Computed values

Rb2BeTe2 (space group #72) / DFT-r2SCAN / formation energy per atom: -0.97 eV per atom
Tl2MnSiSe4 (space group #121) / DFT-r2SCAN / volumetric mass density: 6.26 g/cm3 / decomposition energy (negative if stable): 5 meV/atom / E_coh per atom: 3.43 eV per atom
BaSrTi2O6 (BST 50/50) (space group #160) / DFT-HSE06 / theoretical bandgap energy: 3.72 eV [observed: Ba0.5Sr0.5TiO3 (alloy, Pm-3m): optical gap = 3.96 eV (film)]
ScNi4B2 (space group #136) / a learned potential, on a structure that the potential relaxed and DFT didn't / mean atomic volume of the structure optimised with a machine-learned potential and not with DFT: 10.28 Å³/atom / ΔEf with both energy and relaxation from an ML potential instead of DFT: -0.459 eV per atom / machine-learned force field energy above the hull of competing phases (MLFF-optimised geometry, not optimised by DFT): 51 meV/atom
Zn3Al (space group #166) / DFT-r2SCAN / volume: 14.8 Å³/atom
CeNi4B (space group #191) / DFT-r2SCAN / volumetric mass density: 8.64 g/cm3 / decomposition energy (negative if stable): 8 meV/atom / E_coh per atom: 5.22 eV per atom / N(EF): 0.79 per eV per atom
Li2EuAu2 (space group #164) / DFT-PBE / total magnetic moment per atom: 0.00 μ_B/atom
Ni6Be3Si2 (space group #166), compare: mixture / DFT-PBE / DFT-PBE atomic volume: 9.95 Å³/atom / GGA-PBE formation energy E_form: -0.480 eV per atom
Ba3Cu2ZnAs3 (space group #189) / DFT-PBE / max. atomic moment: 0.07 μ_B / saturation magnetisation μ_0M_s: 0.05 T / spin polarization ratio at the Fermi energy (absolute value): 73 % / energy of the lowest non-ferromagnetic order relative to the ferromagnetic state: 29 meV per magnetic atom
Na3NiO3 (space group P-3m1) / DFT-r2SCAN / volumetric mass density: 3.15 g/cm3 / decomposition energy (negative if stable): 71 meV/atom / E_coh per atom: 3.66 eV per atom
SrSi2O5 (space group #15) / DFT-PBE / total magnetic moment per atom: 0.00 μ_B/atom
NaCrF4 (space group #113) / DFT-r2SCAN / formation energy per atom: -3.10 eV per atom
BiCdO2Br (space group #107) / r2SCAN+rVV10 / total magnetic moment per atom: 0.00 μ_B/atom
TiBr3 (space group P-1) / r2SCAN+rVV10 / total magnetic moment per atom: 0.00 μ_B/atom
LiMg2MnH6 (space group #225) / DFT-r2SCAN / volume: 7.3 Å³/atom
Na2FeBO4 (space group Pc) / r2SCAN+U / max. atomic moment: 3.75 μ_B / saturation magnetisation μ_0M_s: 0.00 T / energy of the lowest non-ferromagnetic order relative to the ferromagnetic state: -10 meV per magnetic atom